| formula | space group | case | measured | theory | remark | result |
|---|---|---|---|---|---|---|
| CrSi2 | P6422 | +2.4% uniaxial strain along [0001], other dimensions held | unstrained CrSi2 (C40, P6222): electron mass = 7 m_e (density-of-states, approximate) | DFT-r2SCAN | - | average electron effective mass 0.89 m0 |
| BaB₆ (barium hexaboride) | Pm3̄m | -2.4% biaxial strain parallel to (110) | - | PBE+D3(BJ) | - | softest optical mode frequency at q = 0 (negative if unstable) 190.6 cm⁻¹ |
| ZrHf2C3 | P-3m1 | - | - | DFT-r2SCAN | doubtful: it includes the strain energy of another functional's geometry | ΔH_f -1.14 eV/atom |
| CrSe₂ (chromium diselenide) | P3̄m1 | under biaxial strain of +3% in the (0001) plane, other dimensions fixed | - | rev-vdW-DF2 | - | mean NN distance 2.505 Å; minimum distance from Se to its nearest neighbors 2.505 Å; longest center-to-vertex distance in the Se coordination polyhedron 2.505 Å |
| Al3BN4 | Pm | at 8 GPa | - | DFT-r2SCAN | - | calculated E_gap 4.98 eV |
| BiSbTe₃ | - | free-standing 2D crystal | - | HSEsol | - | calculated minimum direct band gap 1.345 eV |
| CsAuC₂N₂ | R3̄ | - | - | DFT-r2SCAN | - | reciprocal of the direction-averaged inverse hole effective mass 1.813 m0 |
| TiCrCSi | R3m | - | - | DFT-r2SCAN | - | a-axis length 2.961 Å; c 18.73 Å; volumetric mass density 4.902 g/cc; mean NN distance 2.148 Å; minimum distance from Si to its nearest neighbors 2.558 Å; longest center-to-vertex distance in the Si coordination polyhedron 2.961 Å |